DFT results

Crystal  Symmetry  Theory  Remark  Result  lab value
HgZn<sub>2</sub>Te<sub>3</sub>  Cc  G0W0 with spin-orbit coupling  -  computed band gap 1.30 eV  -
rock salt NbC  Fm-3m  r2SCAN  -  density 7.74 g/cm³; energy above competing phases 7 meV/atom; cohesive energy 7.66 eV/atom; states at Fermi level 0.35 per eV per atom  density 7.82 g/cm³ (cubic, 298 K), cohesive energy 8.31 eV per atom (NaCl type)
NaCl-type ScSe  -  r2SCAN  -  computed band gap 0.00 eV  -
Ag<sub>3</sub>Ni<sub>3</sub>TeO<sub>8</sub>  C2/m  r2SCAN  the magnetic order is undecided  largest atomic moment 1.61 μB; magnetisation 0.00 T; size of the spin polarisation at Fermi level 0.00 %; lead of parallel spins over the best other order -3 meV per magnetic atom  -